First-principles data

We ran r2SCAN with spin–orbit coupling on Mn2PdTe6 (P-31m) and found that its Pd orbital moment for magnetization along the c axis is -0.006 μB, its Te orbital moment for magnetization along the c axis is 0.026 μB, its Pd orbital moment for magnetization along [1 −1 0] is -0.010 μB and its Te orbital moment for magnetization along [1 −1 0] is 0.020 μB.
We ran r2SCAN+rVV10 on TlV3O6(SeO3)2 (P63) (at 300 K) and found that its anharmonic phonon linewidth as a percentage of phonon frequency (weighted by heat capacity) is 2.6.